monoclinic HfO2 (P21/c), vacancy of Hf, net spin 1 μB at charge -1 and 0 μB at charge -2, in a metastable form at charge -2 / DD-r2SCAN (remark: one charge is never the lowest (negative U); one vibration describes it poorly; the host also self-traps holes; such values missed their lab check) / emission FWHM at 0 K for hole capture in charge state -2: 0.51 eV
beta-silicon nitride, carbon interstitial (C_i), net spin moment: 1 μB for charge -3, 0 μB for charge -4, metastable defect configuration for charge -3 / DD-r2SCAN (remark: one charge is never the lowest (negative U); the same atoms are lower as another defect; an unsure charge correction; such values missed their lab check) / emission FWHM at 0 K for hole capture in charge state -4: 0.70 eV
wurtzite GaN (P63mc), Ga on N's site, net spin 0 μB at charge +4 and 1 μB at charge +3 / DFT-r2SCAN (remark: one charge is never the lowest (negative U); such values missed their lab check) / emission linewidth at 0 K for electron capture by the +4 charge state: 0.38 eV
4H-SiC (P63mc), Mo on Si's site, on the quasi-cubic site of Si, net spin 0 μB at charge +2 and 1 μB at charge +1 / HISS (remark: such values missed their lab check) / emission linewidth at 0 K for electron capture by the +2 charge state: 0.43 eV
silicon-I, yttrium interstitial (Y_i), total magnetization (μB): 0 for q = +3, 1 for q = +2 / DFT-HSE06 (remark: such values missed their lab check) / emission linewidth at 0 K for electron capture by the +3 charge state: 0.10 eV / emission FWHM at 0 K for hole capture in charge state +2: 0.11 eV